| Crystal | Theory | Ir–C distance in the transition state, breaking bond [Å] | Magnitude of the TS imaginary frequency with the slab atoms held fixed [cm-1] | net adsorbate charge at the transition state from Bader analysis [e] | ZPVE correction to the forward barrier height [eV] |
|---|---|---|---|---|---|
| the reaction Ir(CH2CHCCH2)(Cp)* → Ir(Cp)* + CH2CHCCH2* on Ir(111) | rev-vdW-DF2 | 2.50 | 99 | 0.03 | -0.02 |